| compound | system | functional | remark | Mo 3d5/2 core-electron binding energy (CEBE) from EF on a scale anchored to one measured line [eV] | ΔBE(Mo 3d5/2) vs. the substrate peak [eV] |
|---|---|---|---|---|---|
| bare Mo(110) | surface Mo atom (bonded to 10 Mo, and to P of the adsorbate; level with the adsorbate-free surface's top heavy atom; one of 2 alike) beside reacted PCl3 (split into P (on Mo) and 3 × Cl (on Mo)), coverage 0.89 per nm² | RPBE ΔSCF on r²SCAN+rVV10 geometries | its lab check passed, but had no case like this; other products may be lower | 227.70 | -0.20 |